[PBEsol] orthorhombic MoTa2W5 (Pbam, no. 55), neutral V_W (site 2 of 3), 32-atom supercell, referenced to the pure elements: ΔEf = 4.83 eV
[PBEsol] monoclinic ClK2N2 (C2/m, no. 12): bulk modulus B0 = 20 GPa
[SevenNet-0 (machine-learned potential)] Fe2Ir (C2/m) (remark: doubtful: it relaxed to a cell whose proportions differ from the given one's by over 8%): formation energy = -0.08 eV per atom
[r2SCAN] monoclinic CHf2N3Nb2 (P2/m, no. 10): separation of the closest pair of atoms = 2.173 Å
[r2SCAN+D3(BJ)] (11-20) trigonal BInSb2 surface (P3m1, no. 156), t_film = 8.1 Å (remark: doubtful: it includes the strain energy of another functional's geometry): specific surface energy = 0.28 J m-2
[HSE06] tetragonal Nb2O6SrTi2 (P4/mmm, no. 123), neutral Ti_Nb, 44-atom host supercell: calculated energy gap between occupied and unoccupied states = 0.000 eV
[r2SCAN] Cu3Au-type Pt3Ti, Cr_Ti, 1 of 8 replaced (remark: doubtful): density of states N(E) averaged over approximately EF ± 0.4 eV = 0.502 states/eV per atom
[PET-OMAD-S (machine-learned potential)] monoclinic Hg2Mg3SSe5Zn (Cm, no. 8): formation energy = -0.78 eV per atom
[SevenNet-l3i5 (machine-learned potential)] NaNdSe2 (R-3m), (11-20) surface, 8.4 Å film: specific surface energy = 0.64 J m-2
[r2SCAN] ScPbIO6 (P312): cell parameter a = 5.379 Å, c lattice constant = 5.266 Å
[rVV10] FeOBr (P2/c), neutral Br interstitial, 24-atom cell (remark: doubtful: the cell, or its vacuum, may be too small for this result): calculated energy gap between occupied and unoccupied states = 0.000 eV
[HSE06] trigonal LiRhS2 (P-3m1, no. 164): single-crystal elastic constant C44 = 30.39 GPa, Voigt-Reuss-Hill Poisson ratio ν_VRH = 0.269, speed of sound (longitudinal, polycrystalline) = 5.377 km/s, transverse acoustic velocity vT in polycrystalline form = 3.021 km/s, elastic-constant Debye temperature TD = 400.9 K